compound & space group & method & remark & result \\
\hline
BiSbS2O2 & Cmcm & DFT (r2SCAN) & - & hole mass (harmonic mean over directions) 0.717 m_e; highest zone-centre vibration of the computed cell 522.2 cm⁻¹ \\
K₆AgAuO₂ (potassium silver gold oxide) & #187 & AM05 & doubtful & hole mass (harmonic mean over directions) 3.173 m_e \\